Computed values

crystal & case & method & remark & result \\
\hline
SiO2-capped fcc Al(100) with a thin, melt-quenched cap & layer atom density 40 per nm², sample mean (N = 2), simulation cell area 128 Å² & PBEsol + Boltzmann transport & the same calculation in r2SCAN missed its lab check; a learned potential made the layer & diffuse scattering fraction 1 - p (0 for specular scattering) 0.726; surface-scattering contribution to the resistivity–thickness product per surface, thick-film limit 7.69 μΩ cm nm \\
Al-terminated CsCl-type NiAl(100) with an ordered adlayer of one H atom per primitive surface cell & (1×1) surface cell & r2SCAN + Boltzmann transport & this method missed its lab check on pure metals; the layer's order was imposed; the layer has no moiré or disorder to scatter from & diffuse scattering fraction 1 - p (0 for specular scattering) 0.008; surface-scattering contribution to the resistivity–thickness product per surface, thick-film limit 0.09 μΩ cm nm \\
fcc Rh(111) with one adsorbed Al atom per cell & 100 Å² surface cell & LAK + Boltzmann transport & the same calculation in r2SCAN missed its lab check & diffuse scattering fraction 1 - p (0 for specular scattering) 0.761; surface-scattering contribution to the resistivity–thickness product per surface, thick-film limit 3.94 μΩ cm nm; effective diffuse-scattering area per defect 10.6 Å²; increase in ρt over the clean surface, normalized to 1 defect per nm² 0.55 μΩ cm nm \\
Si-terminated CaF2-type CoSi2(100) with a single N atom adsorbed per surface supercell & A = 113 Å² per surface cell & PBEsol + Boltzmann transport & the same calculation in r2SCAN missed its lab check on pure metals; the bare face reconstructs in this cell; includes a change of the whole surface's reconstruction & diffuse scattering fraction 1 - p (0 for specular scattering) 0.587; surface-scattering contribution to the resistivity–thickness product per surface, thick-film limit 9.71 μΩ cm nm; effective diffuse-scattering area per defect -5.5 Å²; increase in ρt over the clean surface, normalized to 1 defect per nm² -0.91 μΩ cm nm \\